[HSE06 on r2SCAN geometries] amorphous InGaZnO4 of low density (5.24 g/cm³), Ga atom (bonded to 5 O; 3.79 Å from the defect) at an O vacancy (charge +2; the missing O was bonded to 2 In and 2 Zn; nearest metals In at 2.0 Å, Zn at 2.2 Å, Zn at 2.3 Å, Ga at 3.4 Å and Ga at 3.8 Å) (remark: such values missed their lab check; a learned potential made the glass; includes a lasting rearrangement of the glass): quadrupole coupling C_Q of ⁷¹Ga = -15.9 MHz